Simulation summary

compound	symmetry	system	method	remark	valence band maximum below the vacuum level [eV]
germanium ditelluride	I-42d, #122	(110) face, film 20.5 angstroms in thickness	DFT-PBEsol	-	4.82
ZrS2Br2	-	Vac_{S}× (site 1 of 2) in a sheet, supercell size: 30 atoms	DFT-r2SCAN	doubtful	6.55